Computed values

Within r2SCAN+U+rVV10, Cs2MnAuBr6 in I4/mmm is found to have an EFG Vzz (Au) of 2.93 ×10²¹ V/m², an asymmetry parameter η of the Au EFG tensor of 0.00, an Au NQCC (absolute value) of 38.7 MHz and a highest NQR transition frequency for Au of 19.4 MHz.